When Ta2Ge3 (I4/mmm) is calculated with optPBE-vdW, the ΔEf is 0.00 eV/atom.

We ran PET-OMat-S (machine-learned potential) on NiAgV6 (Pm-3) and found that its Hill shear modulus is 70.91 GPa, its Hill-averaged Young's modulus is 187.1 GPa, its elastic stiffness c11 is 318.8 GPa, its elastic stiffness c12 is 99.66 GPa, its elastic stiffness c44 is 52.61 GPa and its νH is 0.319.